DFT results

Q: What does MACE-MPA-0+D3(BJ) (machine-learned potential) give for K2PtI2Br2 (Cmmm)?
A: The Hill shear modulus is 7.53 GPa, the isotropic Young's modulus in the Voigt–Reuss–Hill (VRH) scheme is 18.48 GPa, the highest zone-center phonon frequency of the computed cell is 220.5 cm-1, the mixing energy relative to K2PtBr4 and K2PtI4 in the P4/mmm structure is -8.430 meV per atom, the Voigt-Reuss-Hill Poisson ratio ν_VRH is 0.227 and the longitudinal sound velocity vl (polycrystalline) is 2.180 km s⁻¹.

Q: What does SevenNet-0 (machine-learned potential) give for BaSrCu2O8 (barium strontium copper oxide) (P1) (remark: doubtful: it relaxed to a cell whose proportions differ from the given one's by over 8%)?
A: The Hill shear modulus is 15.53 GPa, the isotropic Young's modulus in the Voigt–Reuss–Hill (VRH) scheme is 41.87 GPa, the highest zone-center phonon frequency of the computed cell is 1056 cm-1, the Voigt-Reuss-Hill Poisson ratio ν_VRH is 0.348, the longitudinal sound velocity vl (polycrystalline) is 3.822 km s⁻¹ and the transverse sound velocity vt of the polycrystalline aggregate is 1.845 km s⁻¹.

Task: estimate the PET-OMat-S (machine-learned potential) result for Fe8Pt2NiPd (C2/m).
Answer: Hill shear modulus 27.99 GPa, isotropic Young's modulus in the Voigt–Reuss–Hill (VRH) scheme 79.21 GPa, highest zone-center phonon frequency of the computed cell 269.8 cm-1, mixing energy relative to Fe4PtNi and Fe4PtPd in the Cmmm structure 10.47 meV per atom, Voigt-Reuss-Hill Poisson ratio ν_VRH 0.415 and longitudinal sound velocity vl (polycrystalline) 4.229 km s⁻¹

Task: estimate the PET-OMat-S (machine-learned potential) result for Ni6Co2CuIn6 (R-3).
Answer: Hill shear modulus 31.63 GPa, isotropic Young's modulus in the Voigt–Reuss–Hill (VRH) scheme 86.37 GPa, highest zone-center phonon frequency of the computed cell 235.4 cm-1, mixing energy relative to Ni2CuIn2 and Ni2CoIn2 in the P-3m1 structure -1.901 meV per atom, Voigt-Reuss-Hill Poisson ratio ν_VRH 0.365 and longitudinal sound velocity vl (polycrystalline) 4.213 km s⁻¹

Q: What does AM05 give for RbVN2 (rubidium vanadium nitride) (Fd-3m)?
A: The Hill shear modulus is 37.99 GPa, the isotropic Young's modulus in the Voigt–Reuss–Hill (VRH) scheme is 102.1 GPa, the single-crystal elastic constant C11 is 139.9 GPa and the single-crystal elastic constant C12 is 92.83 GPa.

Q: What does PET-OMat-S (machine-learned potential) give for TiRhPtPd (P-1)?
A: The Hill shear modulus is 107.0 GPa, the isotropic Young's modulus in the Voigt–Reuss–Hill (VRH) scheme is 275.2 GPa, the Voigt-Reuss-Hill Poisson ratio ν_VRH is 0.285, the longitudinal sound velocity vl (polycrystalline) is 5.310 km s⁻¹, the transverse sound velocity vt of the polycrystalline aggregate is 2.909 km s⁻¹ and the Debye temperature ΘD from the average sound velocity is 392.9 K.

Task: estimate the PET-OMat-S (machine-learned potential) result for Co3NiCu2 intermetallic (P-6m2).
Answer: Hill shear modulus 74.62 GPa, isotropic Young's modulus in the Voigt–Reuss–Hill (VRH) scheme 195.8 GPa, single-crystal elastic constant C11 295.0 GPa, single-crystal elastic constant C12 139.4 GPa, single-crystal elastic constant C13 94.64 GPa and single-crystal elastic constant C33 317.4 GPa

Task: estimate the PET-OMAD-S (machine-learned potential) result for Mo10CuRhAl4 (I-42m).
Answer: Hill shear modulus 104.3 GPa, isotropic Young's modulus in the Voigt–Reuss–Hill (VRH) scheme 270.0 GPa, highest zone-center phonon frequency of the computed cell 373.5 cm-1, mixing energy relative to Mo5CuAl2 and Mo5RhAl2 in the P-4m2 structure 0.222 meV per atom, Voigt-Reuss-Hill Poisson ratio ν_VRH 0.295 and longitudinal sound velocity vl (polycrystalline) 6.413 km s⁻¹

Task: estimate the PET-MAD-S 1.6 (machine-learned potential) result for K2MgZrSe2S2 (P2/m).
Answer: Hill shear modulus 29.02 GPa, isotropic Young's modulus in the Voigt–Reuss–Hill (VRH) scheme 72.19 GPa, highest zone-center phonon frequency of the computed cell 297.2 cm-1, mixing energy relative to K2MgZrS4 and K2MgZrSe4 in the P2/m structure 2.909 meV per atom, Voigt-Reuss-Hill Poisson ratio ν_VRH 0.244 and longitudinal sound velocity vl (polycrystalline) 4.942 km s⁻¹

Task: estimate the PET-OMat-S (machine-learned potential) result for In3Ga3N5As (Cm).
Answer: Hill shear modulus 47.94 GPa, isotropic Young's modulus in the Voigt–Reuss–Hill (VRH) scheme 124.4 GPa, Voigt-Reuss-Hill Poisson ratio ν_VRH 0.297, theoretical Vickers hardness (Hv, empirical model) 7.239 GPa, longitudinal sound velocity vl (polycrystalline) 5.182 km s⁻¹ and transverse sound velocity vt of the polycrystalline aggregate 2.784 km s⁻¹

Q: What does r2SCAN give for Sr4Se3Te (I4/mmm)?
A: The Hill shear modulus is 27.50 GPa, the isotropic Young's modulus in the Voigt–Reuss–Hill (VRH) scheme is 67.62 GPa, the single-crystal elastic constant C11 is 96.16 GPa, the single-crystal elastic constant C12 is 13.79 GPa, the single-crystal elastic constant C13 is 14.19 GPa and the single-crystal elastic constant C33 is 98.15 GPa.

Q: What does PET-MAD-S 1.6 (machine-learned potential) give for Sc6Bi3TeS2 (C2/m)?
A: The Hill shear modulus is 40.53 GPa, the isotropic Young's modulus in the Voigt–Reuss–Hill (VRH) scheme is 101.5 GPa, the highest zone-center phonon frequency of the computed cell is 268.4 cm-1, the mixing energy relative to Sc2BiTe and Sc2BiS in the R-3m structure is 18.58 meV per atom, the Voigt-Reuss-Hill Poisson ratio ν_VRH is 0.252 and the longitudinal sound velocity vl (polycrystalline) is 4.339 km s⁻¹.